DFT results

1. bare W(110) vs. amorphous Si3N4 (4.3 nm⁻² NH2, 4.3 nm⁻² NH), initial uptake of methoxo(methyl)bis(methylcyclopentadienyl)hafnium after the inhibitor bis(dimethylamino)dimethylsilane (100 Pa; a full layer wherever it stays), precursor at 10 Pa: transition-state theory on rev-vdW-DF2//r2SCAN+rVV10 (no better than guessing on published processes) (remark: this method missed its lab check on sticking probabilities; first steps on ideal surfaces, not a film's selectivity; one patch of a glass that a learned potential made; the slab has a lower form; this approach missed its lab check on selectivity; uptake on W(110) may be too high) log10 of the uptake rate on W(110) over that on Si3N4 (150 °C) -3.6, log10 of the uptake rate on W(110) over that on Si3N4 (250 °C) -2.8, log10 of the uptake rate on W(110) over that on Si3N4 (350 °C) -2.2